DFT results

We ran r2SCAN+SOC on ZnIn2SiP4 (space group No. 121) and found that its energy of formation is -0.36 eV per atom. We ran DFT (PBEsol) on TaW2N3 (space group No. 123) (remark: without LO-TO splitting) and found that its top optical phonon is 655 cm⁻¹. When Y2Ir2Cu (space group Immm) (-4.5% uniaxial strain along [010]) is calculated with DFT (PBEsol), the volume is 18.9 Å³ per atom. We ran DFT (PBEsol) on CaS2 (calcium disulfide) (space group No. 71) (remark: without LO-TO splitting) and found that its top optical phonon is 461 cm⁻¹.